{"compound": "Ca2GaMoO6", "space_group": "P2_1/c", "method": "r2SCAN+U", "first-order pressure coefficient of the electronic gap [meV/GPa]": -4.9, "computed volume deformation potential of the band gap aV [eV]": 0.87, "computed dE_g^dir/d ln V [eV]": 1.01, "d(log moment)/d(log volume)": 0.30, "incompressibility K [GPa]": 179}
{"compound": "C14H18N12O8Zn", "space_group": "P-1", "method": "r2SCAN+rVV10", "first-order pressure coefficient of the electronic gap [meV/GPa]": -38.2, "computed volume deformation potential of the band gap aV [eV]": 0.49, "computed dE_g^dir/d ln V [eV]": 0.41, "incompressibility K [GPa]": 12.9}